Computed values

When manganese substituting for gallium (MnGa) in cubic GaAs (charge 0, spin 2, about C3v symmetry, nucleus: As with 3 Ga at 2.43 to 2.44 Å and 1 Mn at 2.52 Å, 2.52 Å from the atom with the most spin) is calculated with PBEsol on HSE06 geometries, the ⁷⁵As nuclear quadrupole coupling constant is -25.3 MHz and the net unpaired spin inside the atomic Voronoi polyhedron is -0.060 electrons.